formula	symmetry	theory	mixing enthalpy with respect to C2 Zn<sub>2</sub>Ge<sub>2</sub>PAs<sub>3</sub> and C2 Zn<sub>2</sub>Sn<sub>2</sub>PAs<sub>3</sub> [meV atom⁻¹]
Zn<sub>2</sub>SnGePAs<sub>3</sub>	#1	r2SCANh	6.386